Simulation summary

According to r2SCAN+D3(BJ), Mg<sub>16</sub>PSe<sub>15</sub> in Imm2, no. 44 has a max. atomic spin moment m<sub>s</sub> of 0.326 μB.
According to r2SCAN meta-GGA, Cr substituting for B in Mg3BN3 in P63/mmc (1 in 8) (remark: doubtful: the result may have an error that comes from the set-up or the analysis) has a max. atomic spin moment m<sub>s</sub> of 2.228 μB.
At the r2SCAN+D3(BJ) level, Te substituting for Sc in YScO3 in Pnma (1 in 8) (remark: doubtful: the cell may not be fully relaxed) shows a max. atomic spin moment m<sub>s</sub> of 0.205 μB.
According to HSE06 hybrid DFT, Mn<sub>2</sub>CuSe<sub>4</sub> in Fd-3m, no. 227 has a max. atomic spin moment m<sub>s</sub> of 4.113 μB.
At the HSE06 hybrid DFT level, UNCl(100) surface in P4/nmm, no. 129 (3.8 Å thick film) shows a max. atomic spin moment m<sub>s</sub> of 1.598 μB.
According to WC, Hg<sub>15</sub>MnS<sub>16</sub> in I-43m, no. 217 has a max. atomic spin moment m<sub>s</sub> of 4.177 μB.
According to r2SCAN+rVV10, Cs2RbFeF6 in Fm-3m has a max. atomic spin moment m<sub>s</sub> of 4.173 μB.
According to r2SCAN+D3(BJ), Si substituting for As (SiAs) in tetragonal ADA (H<sub>6</sub>AsNO<sub>4</sub>) (1/4 substitution) (remark: doubtful: the cell's symmetry or starting geometry may have kept it from a lower structure) has a max. atomic spin moment m<sub>s</sub> of 0.177 μB.
According to r2SCAN meta-GGA, Na substituting for Ba in Ruddlesden-Popper Ba2ZrO4 in I4/mmm (1 in 10) has a max. atomic spin moment m<sub>s</sub> of 0.104 μB.
According to r2SCAN meta-GGA, a neutral Na vacancy in NaSr3RuO6 in R-3c (44-atom cell) (remark: not the ground state) has a max. atomic spin moment m<sub>s</sub> of 1.723 μB.
At the PBEsol+SOC level, IrBaSbO<sub>6</sub>(11-20) surface in P312, no. 149 (8.0 Å thick film) shows a max. atomic spin moment m<sub>s</sub> of 0.223 μB and a largest magnitude of the atomic orbital moment μ<sub>L</sub> of 0.359 μB.
At the EV93 level, Bi substituting for Te (BiTe) in Ba<sub>6</sub>S<sub>5</sub>Te in C2/m, no. 12 (1/4 substitution) (remark: doubtful: differences from other cells or methods may come from unequal k-meshes, smearings or other settings) shows a max. atomic spin moment m<sub>s</sub> of 0.362 μB.
At the HSE06 hybrid DFT level, Sn<sub>2</sub>ZnFeO<sub>6</sub> in R3, no. 146 shows a max. atomic spin moment m<sub>s</sub> of 3.682 μB.
According to DFT (PBEsol), a thin film exposing the (11-20) face of AgCeGe (≈9 Å thick, Ce → Gd substitution at the outermost Ce sites) has a max. atomic spin moment m<sub>s</sub> of 6.984 μB.
According to r2SCAN meta-GGA, a neutral Al vacancy defect (VAl) in AlTl<sub>2</sub>NaF<sub>6</sub> in Fm-3m, no. 225 (40 atoms per supercell) (remark: doubtful: the result may have an error that comes from the set-up or the analysis) has a max. atomic spin moment m<sub>s</sub> of 0.233 μB.
According to r2SCAN meta-GGA, NiSrTeO<sub>6</sub>(11-20) surface in P312, no. 149 (5.0 Å thick film) has a max. atomic spin moment m<sub>s</sub> of 0.939 μB.